First-principles data

| Compound | System | Method | Remark | Result |
|---|---|---|---|---|
| dissociative attachment process e + GeHBr → H⁻ + GeBr in the gas phase | - | B2GP-PLYP-D3(BJ)//ωB97X-D3(BJ) | not checked against measurements | thermochemical reaction threshold ΔE(0 K) 2.17 eV |
| one Li adatom on free-standing monolayer 1H-MoS2 with a 21.8° pentagon-heptagon tilt boundary containing Mo-Mo bonds | - | HSE06+rVV10 on r2SCAN+rVV10 geometries | not checked against measurements | penetration barrier through the sheet from the landing site 2.05 eV |
| gas-phase reaction In(NMe2)2(OiPr) → In(NMe2)(OiPr) + NMe2 | - | a collision-limit estimate on CCSD(T)//PBE0-D3(BJ) | not checked against measurements | log10 of the upper limit to the high-pressure-limit rate constant (s⁻¹) at 200 °C -5.8; log10 of the upper limit to the high-pressure-limit rate constant (s⁻¹) at 300 °C -1.3; log10 of the upper limit to the high-pressure-limit rate constant (s⁻¹) at 400 °C 1.9 |
| SiCl4 adsorbed on amorphous SiO2 with 4.1 F per nm² | coverage 0.69 per nm², intact | r2SCAN+rVV10 | one small patch, and a learned potential made the glass; the surface is metastable, as it has a lower form | closest nonbonded contact between adsorbate Si and surface F 3.19 Å; largest Δr(Si–Cl) upon adsorption -0.007 Å |
| amorphous oxide with a metal composition of In:Ga:Zn = 1:2:1 | In atom (bonded to 5 O at 2.05 to 2.26 Å), defect-free, quenched sample 2 | r2SCAN | such values missed their lab check, which had only other elements; a learned potential made the glass | quadrupole coupling constant C_Q of ¹¹⁵In -268 MHz; asymmetry parameter of the nuclear quadrupole interaction 0.40 |
| amorphous InGaZnO4 with a low mass density of 5.53 g cm⁻³ | O atom (bonded to 2 In and 1 Ga; 2.53 Å from the defect) at an O vacancy holding one H (charge -1; as H on metal; the missing O was bonded to 1 In and 2 Ga; nearest metals Ga at 1.6 Å, In at 2.1 Å, Ga at 2.5 Å, Zn at 3.4 Å and In at 3.5 Å) | LAK on r2SCAN geometries | such values missed their lab check; a learned potential made the glass; metals trap two of the electrons, and in HSE06 such forms are almost never as stable as charge +1; includes a lasting rearrangement of the glass | ¹⁷O quadrupole coupling C_Q (eQV_zz/h) 3.48 MHz |
| AlMe2Cl adsorbed on fluorinated wurtzite ZnO(10-10), with 11.9 F per nm² | coverage 0.75 per nm², intact | r2SCAN+rVV10 | not checked against measurements; counts from the monomer, though the vapour can be largely dimers; the surface is metastable, as it has a lower form; at best metastable, as a reacted form is lower in r2SCAN+rVV10; a bond of the surface opens | adsorption energy, defined as E(adsorbate/surface) − E(surface) − E(free adsorbate) -2.05 eV |
| Si dangling bond (two Si and one O back bonds) near the interface of HfO2 on Si(001) with a SiO2 interlayer | 0.5 Å into the Si from interface 4, the lower (001) face of Si against SiO2, total charge +1, reaction: Si-H + H on an anion → bare Si + H2 | r2SCAN | one path at one site in one model; the reactants have a lower arrangement; the same calculation in HSE06 missed its lab check | ΔE‡ (forward) 0.75 eV; total-energy change from initial to final state 0.15 eV |
| As dangling bond with mixed Al/Ga/In back bonds (one of each) near the As-terminated In0.5Ga0.5As(001)/Al2O3 interface | 0.8 Å into the In0.5Ga0.5As from interface 2, the lower As-terminated (001) face of In0.5Ga0.5As against Al2O3 | r2SCAN | one site in one model; the defect moves or rebonds away from this site; the same calculation in HSE06 failed its lab check on Si and SiC | +1/-1 CTL relative to the In0.5Ga0.5As VBM 0.18 eV |
| Pt(100) substrate with a pseudomorphic Re coating | - | PBEsol | the same calculation in r2SCAN+rVV10 missed its lab check on wetting | layer 1 addition energy per atom, relative to the equilibrium bulk metal (negative: wets) 0.92 eV; energy per atom to add ML 2, referenced to strain-free bulk metal -0.25 eV; energy per atom to add ML 3, referenced to strain-free bulk metal 0.02 eV; surface energy change Δγ at 1 ML, with the film metal referenced to its bulk 1.93 J/m^2; −E_ads per atom for the first monolayer, relative to free atoms (positive = bound) 7.86 eV; burial energy per atom of the first monolayer, below the substrate's top layer -1.56 eV |
| 4H-SiC | (Vac_C–Vac_C) defect complex, 4H polytype, charge -1, spin 1/2, on the quasi-cubic site of C and the quasi-cubic site of C, about C1 symmetry, nucleus: C with 4 Si at 1.86 to 1.89 Å, 4.79 Å from the atom with the most spin | DD-PBE0 on HSE06 geometries | - | isotropic ¹³C hyperfine coupling constant 21.0 MHz; dipolar part of the ¹³C hyperfine interaction, (A∥ − A_iso)/2 2.59 MHz; spin density integrated over the atom's Voronoi cell 0.030 electrons |
| single Ir adatom atop a coherently strained Cu monolayer on Ir(111) | - | PBEsol | not checked against measurements; the added element's arrangement is assumed | adatom migration barrier for hopping in the most favourable direction 0.163 eV; barrier for replacement of a surface-layer atom by the adatom (exchange process) 0.159 eV |
| the aqueous equilibrium [Hg(H2O)6]²⁺ + C2H8N2 ⇌ [Hg(C2H8N2)(H2O)4]²⁺ + 2 H2O | ligand, in any protonation state: ethylenediamine | r2SCAN-D4/SMD//B3LYP-D4 with 12 explicit outer waters | the same calculation in ωB97M-V/SMD missed its lab check; the method's mean absolute error on like measurements is 1.9 log units; a structure keeps a stray imaginary mode | common logarithm of the equilibrium binding constant at 25 °C 12.6 |
| EtI adsorbed on Si0.5Ge0.5(100)-(2×1), with one H on each dimer atom | coverage 0.82 per nm², intact | r2SCAN+rVV10 | not checked against measurements; one random arrangement of the alloy | adsorption energy, defined as E(adsorbate/surface) − E(surface) − E(free adsorbate) -0.33 eV |
| amorphous Ga-Zn oxide (Ga:Zn = 2:1) | Ga atom (with a share of the trapped electrons; neighbours O at 1.94, 1.94 and 2.23 Å; H at 1.76 Å; nearest metal Ga at 2.50 Å; 1.74 Å from the defect) at an O vacancy holding one H (charge -1; as H on metal; the missing O was bonded to 2 Ga and 2 Zn; nearest metals Ga at 1.1 Å, Ga at 1.7 Å, Zn at 2.5 Å, Ga at 3.2 Å and Zn at 3.4 Å) | HSE06 on r2SCAN geometries | such values missed their lab check; a learned potential made the glass; metals trap two of the electrons, and in HSE06 such forms are almost never as stable as charge +1; includes a lasting rearrangement of the glass; the sign means little, as η is near 1 | NQCC C_Q for Ga-71 -18.3 MHz; asymmetry parameter of the nuclear quadrupole interaction 0.90 |
| diffusion of the Al vacancy along the coincidence interface of Al3Sc(111) with two sheets of graphene | matched at 3:16 surface cells, rotated by 30°, graphene strained by 1.8% and 1.8% | rev-vdW-DF2 | the same calculation in r2SCAN missed its lab check; an idealized interface | migration barrier along [10-1] 1.09 eV; migration barrier along [-12-1] 1.09 eV; migration barrier along the easiest direction, referenced to bulk 0.18 eV; migration barrier in the easiest direction minus the bulk's, plus the segregation energy 0.04 eV |
| F on O's site in a stack of amorphous Ta2O5 between TiN(001) electrodes | 2.0 Å from the electrode's outer plane at interface 1, at a site bonded to 2 Ta + 1 Ti, 8.6×10¹³ per cm² | LAK | one site in one model; includes another atom's leaving its site; includes a wider rearrangement of the stack; another form of the defect shifts it differently; the oxide holds a little charge at the Fermi level; only its sign was checked against measurements | ΔΦB,n (> 0 when the effective work function increases) 0.23 eV |
| amorphous oxide with a metal composition of In:Ga:Zn = 4:1:1 | O atom (neighbours Zn at 2.08 Å (which has 4 O), In at 2.09 Å (6 O), In at 2.11 Å (5 O), In at 2.21 Å (6 O)), defect-free, quenched sample 3, 1 eV broadening, energy scale calibrated to ZnO's measured peak | r2SCAN with half a core hole | not checked against measurements; a learned potential made the glass | maximum cross-section σ_max of the 1st of 3 O K-edge absorption peaks 1.31 Mb; O K-edge XAS peak cross-section (peak 2 of 3) 0.76 Mb; O K-edge absorption cross section at the 3rd of 3 peaks 0.98 Mb |
| water interstitial (H2O or 2 OH) in amorphous In-Ga-Zn oxide of atomic ratio In:Ga:Zn = 1:4:1 | at a site beside a void where it rests at charge 0 as two hydroxyls, with O bonded to Ga at 2.01 Å, In at 2.11 Å, and O bonded to Ga at 1.93 Å, In at 2.33 Å | r2SCAN | a learned potential made the glass; not checked against measurements, and a related check on crystals missed; one site in one model | energy of two hydroxyls relative to the intact molecule -0.57 eV |
| H_i in a-Ga-Zn-O (Ga:Zn = 1:5) | 150-atom sample no. 7 | DD-PBE0 | a learned potential made the glass; the activation energy is too high, to judge by measurements | Em (long-range, from the deepest site), q = +1 1.44 eV |
| P42/nmc-phase HfO2 (tetragonal) | clamped to the polar phase's (001) plane at -1% biaxial strain, in its own lowest orientation | PBEsol | the same calculation in r2SCAN+rVV10 missed its lab check | film energy relative to the polar orthorhombic phase (Pca2_1) film 76.3 meV per formula unit |
| gas-phase electron-impact dissociative ionization ReO2Cl2 + e⁻ → O⁺ + ReOCl2 + 2e⁻ | - | CCSD(T)//ωB97X-D3(BJ) | not checked against measurements; a large triples correction | thermochemical reaction threshold ΔE(0 K) 19.16 eV |
| diamond cubic Si | (H_i–O_i) defect complex, charge 0, spin 1/2, about Cs symmetry, nucleus: Si with 1 H at 1.72 Å and 3 Si at 2.32 Å, with the most spin | r2SCAN on HSE06 geometries | this charge is never the stable one; probably depends on the cell's size; the isotropic part lacks core polarization | ²⁹Si Fermi contact term -87.6 MHz; anisotropic ²⁹Si hyperfine constant b (A∥ = a + 2b) -26.4 MHz |
| reaction MoH2Cp2* + H* → MoHCp2* + H2* on Si-terminated Mo3Si(110) | - | rev-vdW-DF2 | this method puts whole depositions too far uphill | reaction energy relative to isolated adsorbed species, without coadsorbate interactions -0.30 eV |